Computed values

Formula  Case  Functional  Remark  Yttrium 3d5/2 core-electron binding energy shift (ΔCEBE) from the same level in the substrate [eV]
surface-hydroxylated bixbyite-structured Y$_{2}$O$_{3}$(111) bearing 3.1 bridge-bonded OH per nm²  surface Y atom (bonded to 6 O, and to Cl of the adsorbate; 1.2 Å below the adsorbate-free surface's top heavy atom) beside the adsorbed product of the step O-H* + HfCl4 → O-HfCl3* + HCl, θ = 0.52 nm⁻²  PBEsol ΔSCF on r²SCAN+rVV10 geometries  its lab check passed, but had no case like this; the product may have lower forms; less sure for a transition metal in a compound  0.68